Simulation summary

- Cd2Ta8C4AsP in Imm2: optPBE-vdW (remark: doubtful: it includes the strain energy of another functional's geometry) ΔHf -0.51 eV atom⁻¹
- Sc5GeSe5 in C2/m: TM (remark: doubtful: it includes the strain energy of another functional's geometry) ΔHf -1.63 eV atom⁻¹
- Co3B in I-42m: PBEsol ΔHf -0.21 eV atom⁻¹
- Pt6Rh2Ru in C2/m: r2SCAN-L ΔHf 0.00 eV atom⁻¹
- AgYSSe in P21: HSE06 ΔHf -1.49 eV atom⁻¹
- MgCs2Cl4 in I4/mmm: PBEsol ΔHf -2.05 eV atom⁻¹
- RhZrAs in Pnma: MACE-MPA-0 (machine-learned potential) ΔHf -1.05 eV atom⁻¹
- Hf2RhAl3 in R-3m: SCAN+rVV10 (remark: doubtful: it includes the strain energy of another functional's geometry) ΔHf -0.76 eV atom⁻¹
- AuAsTe in C2/m: PBEsol ΔHf 0.02 eV atom⁻¹
- ZnPbTe2 in R3m, two-dimensional structure, 1 layer: r2SCAN+D3(BJ) ΔHf -0.25 eV atom⁻¹
- Ir3ZrY2 in P63/mmc: r²SCAN ΔHf -0.93 eV atom⁻¹
- Co4Nb3Ge4 in Immm: PBEsol ΔHf -0.43 eV atom⁻¹